[rev-vdW-DF2] elementary step RhCl(CO)2* + O* ⟶ RhCl(CO)* + CO2* on O-precovered Rh(111) at 9.9 O per nm², lateral cell area: 1.01 nm² (remark: the layer rearranges into a higher form than its reference, and a lower one may exist; the search may have missed a lower arrangement of the layer; the barrier may be too low, as DFT didn't follow the whole path; DFT didn't follow the whole path): stretched Rh-C bond length in the TS geometry (bond breaking) = 1.95 Å, C-O bond length in the transition state (forming bond) = 1.68 Å, ν_imag of the transition state (magnitude, slab frozen) = 428 1/cm, Bader charge on the adsorbate in the transition state (net) = -0.36 e, ZPE correction to the forward barrier = -0.05 eV
[rev-vdW-DF2] Rh(CO)(a) → Rh(a) + CO(a) on the RhAl(110) surface terminated by both Al and Rh: stretched Rh-C bond length in the TS geometry (bond breaking) = 2.50 Å, ν_imag of the transition state (magnitude, slab frozen) = 147 1/cm, Bader charge on the adsorbate in the transition state (net) = -1.20 e, ZPE correction to the forward barrier = -0.03 eV